compound & symmetry & system & method & remark & top zone-centre optical mode [cm-1] \\
\hline
GeSi4C4Sn & I-4 & - & vdW-DF2 & without LO-TO splitting & 686 \\
LiIrBi$_{2}$O$_{6}$ & R3, #146 & -3.6% (11$\bar{2}$0) biaxial strain & PET-OMat-S (machine-learned potential) & without LO-TO splitting & 622 \\
ZrVCu2Ge4 & P4mm & - & PET-OMAD-S (machine-learned potential) & without LO-TO splitting & 259 \\
PdO$_{2}$ & P6$_{3}$mc, #186 & +1% (0001) biaxial strain & rev-vdW-DF2 & without LO-TO splitting & 575 \\
CaCo$_{2}$O$_{6}$ & P$\bar{3}$1m, #162 & - & HSE & doubtful: the result may have an error that comes from the set-up or the analysis; without LO-TO splitting & 709 \\
Zr$_{2}$Si$_{2}$TeSe & P4mm, #99 & -1% (110) biaxial strain & GGA-PBEsol & without LO-TO splitting & 342 \\
Ga$_{2}$Al$_{2}$N$_{3}$P & P3m1, #156 & +1.6% (0001) biaxial strain & r²SCAN & without LO-TO splitting & 740 \\
CoNi2Ge3 & P4/mmm & - & HSE & without LO-TO splitting & 216 \\
TiS$_{2}$ & R3m, #160 & - & HSE06+D3(BJ) & without LO-TO splitting & 418 \\
Hg3Cd3SeTe5 & P3m1 & - & GGA-PBEsol & without LO-TO splitting & 178 \\
Cr$_{2}$Co & Fd$\bar{3}$m, #227 & -1.5% (111) biaxial strain, out-of-plane dimension fixed & GGA-PBEsol & without LO-TO splitting & 376 \\
Ca$_{2}$TiGeO$_{6}$ & Fm$\bar{3}$m, #225 & - & PET-OMat-S (machine-learned potential) & without LO-TO splitting & 848 \\